First-principles data

## C4Ge3Si [P-43m], under uniaxial strain of +1% in the [001] direction
r²SCAN+D3(BJ) results
hole eff. mass (directional harmonic avg.): 0.450 m₀
strain energy Es: 1.065 meV/atom
σ_uniaxial (tensile > 0): 3.070 GPa

## lead indium niobium oxide (Pb2InNbO6) [Pmm2]
r²SCAN+rVV10 results
hole eff. mass (directional harmonic avg.): 0.739 m₀

## GeO3Ti [Pm-3m]
mBJ results
hole eff. mass (directional harmonic avg.): 0.508 m₀

## In8S3Se5 [P3m1]
PBE+D3 results
hole eff. mass (directional harmonic avg.): 0.199 m₀

## As3Ga5InP3 [P3m1]
DFT (PBEsol) results
hole eff. mass (directional harmonic avg.): 0.084 m₀

## HfTiZr2O8 [I-42m], -0.75% uniaxial strain along [001]
DFT (PBE) results
hole eff. mass (directional harmonic avg.): 1.677 m₀
strain energy Es: 0.574 meV/atom
σ_uniaxial (tensile > 0): -1.920 GPa

## Mg5S3Se2 [R3m]
DFT-LDA results
hole eff. mass (directional harmonic avg.): 0.675 m₀

## Li2TaNbO6 [R3], +2.4% biaxial strain in the (0001) plane, other dimensions held
DFT (PBE) results
hole eff. mass (directional harmonic avg.): 2.140 m₀
strain energy Es: 11.68 meV/atom
average in-plane stress (tensile positive): 6.905 GPa

## lead hafnium titanium oxide (Pb3HfTi2O9) [Cmmm], at a pressure of 8 GPa
DFT-LDA results
hole eff. mass (directional harmonic avg.): 0.407 m₀

## BaHfO6SrZr [F-43m], with the lattice vectors of BaSrHfTiO6
r2SCAN meta-GGA results
remark: doubtful
hole eff. mass (directional harmonic avg.): 1.264 m₀

## GeI3Na [P2_1/m]
DFT-LDA results
remark: doubtful
hole eff. mass (directional harmonic avg.): 1.391 m₀

## gallium niobium carbide (GaNbC2) [P6_3mc]
DFT (PBEsol) results
remark: doubtful: the gap is so narrow that the bands may be inverted
hole eff. mass (directional harmonic avg.): 0.677 m₀

## alpha-BeCl2 [Ibam], -1% isotropic strain within the (100) plane
r²SCAN+D3(BJ) results
hole eff. mass (directional harmonic avg.): 2.914 m₀
strain energy Es: 0.669 meV/atom
average in-plane stress (tensile positive): -0.494 GPa

## O4SiTi [C2/m]
r2SCAN meta-GGA results
hole eff. mass (directional harmonic avg.): 1.927 m₀

## indium scandium nitride (InScN2) [P3m1], -1% isotropic strain within the (0001) plane
DFT (PBE) results
remark: doubtful
hole eff. mass (directional harmonic avg.): 1.089 m₀

## indium gallium nitride (InGaN2) [P3m1]
AM05 results
hole eff. mass (directional harmonic avg.): 0.146 m₀

## Cd2SSe [R3m], +1.5% biaxial strain in the (0001) plane, other dimensions held
DFT (PBEsol) results
hole eff. mass (directional harmonic avg.): 0.186 m₀
strain energy Es: 3.934 meV/atom
average in-plane stress (tensile positive): 1.814 GPa

## cesium lithium indium chloride (Cs2LiInCl6) [R-3m]
mBJ results
hole eff. mass (directional harmonic avg.): 2.215 m₀

## MgO3Si [C2/m]
r2SCAN meta-GGA results
remark: doubtful
hole eff. mass (directional harmonic avg.): 9.181 m₀

## Cd2MgZnTe4 [Ama2]
DFT (PBE) results
hole eff. mass (directional harmonic avg.): 0.239 m₀
energy per atom referenced to the I-4 atomic arrangement: 7.234 meV/atom

## GeO6Si2 [C2], under uniaxial strain of -3% in the [100] direction
SCAN results
remark: doubtful
hole eff. mass (directional harmonic avg.): 4.427 m₀

## GeLi2MoO6 [R-3], at a pressure of 6 GPa
optB88-vdW results
hole eff. mass (directional harmonic avg.): 1.903 m₀

## GeO4Sn [Cmmm], -3% isotropic strain within the (010) plane
DFT (PBEsol) results
hole eff. mass (directional harmonic avg.): 1.382 m₀

## defect chalcopyrite Ga2Se4Zn [I-4]
SCAN results
hole eff. mass (directional harmonic avg.): 0.307 m₀